Simulation summary

1. cubic CoSi₂ in Fm3̄m: r²SCAN (remark: not checked against measurements) ballistic conductance per cross-sectional area of the bulk crystal for [12̄1] transport at 300 K 0.812 ×10¹⁵ S/m²
2. orthorhombic TiSi in Pnma: r²SCAN (remark: not checked against measurements) ballistic conductance per cross-sectional area of the bulk crystal for [100] transport at 300 K 0.239 ×10¹⁵ S/m²
3. tetragonal WSi₂ in I4/mmm: PBEsol + non-self-consistent spin-orbit coupling on rescaled r2SCAN geometries (remark: not checked against measurements) ballistic conductance per cross-sectional area of the bulk crystal for [010] transport at 300 K 0.131 ×10¹⁵ S/m²
4. cubic Al₃Sc in Pm3̄m: PBEsol on rescaled r2SCAN geometries (remark: not checked against measurements) ballistic conductance per cross-sectional area of the bulk crystal for [010] transport at 300 K 0.584 ×10¹⁵ S/m²
5. cubic PtAl in P2₁3: PBEsol on rescaled r2SCAN geometries (remark: not checked against measurements) ballistic conductance per cross-sectional area of the bulk crystal for [110] transport at 300 K 0.203 ×10¹⁵ S/m²
6. cubic W in Im3̄m: RPBE on rescaled r2SCAN geometries (remark: not checked against measurements) ballistic conductance per cross-sectional area of the bulk crystal for [001] transport at 300 K 0.901 ×10¹⁵ S/m²
7. VSi2 in P6222: RPBE on rescaled r2SCAN geometries (remark: not checked against measurements) ballistic conductance per cross-sectional area of the bulk crystal for [12̄10] transport at 300 K 0.417 ×10¹⁵ S/m²
8. cubic RuAl in Pm3̄m: RPBE on rescaled r2SCAN geometries (remark: not checked against measurements) ballistic conductance per cross-sectional area of the bulk crystal for [100] transport at 300 K 1.24 ×10¹⁵ S/m²
9. cubic RhAl in Pm3̄m: PBEsol + non-self-consistent spin-orbit coupling on rescaled r2SCAN geometries (remark: not checked against measurements) ballistic conductance per cross-sectional area of the bulk crystal for [12̄1] transport at 300 K 0.436 ×10¹⁵ S/m²
10. hexagonal WC in P6̄m2: RPBE on rescaled r2SCAN geometries (remark: not checked against measurements) ballistic conductance per cross-sectional area of the bulk crystal for [0001] transport at 300 K 0.229 ×10¹⁵ S/m²
11. tetragonal TaAs in I4₁md: PBEsol + non-self-consistent spin-orbit coupling on rescaled r2SCAN geometries (remark: not checked against measurements) ballistic conductance per cross-sectional area of the bulk crystal for [100] transport at 300 K 0.0330 ×10¹⁵ S/m²
12. cubic Pt in Fm3̄m: RPBE on rescaled PBEsol geometries (remark: not checked against measurements) ballistic conductance per cross-sectional area of the bulk crystal for [001] transport at 300 K 2.06 ×10¹⁵ S/m²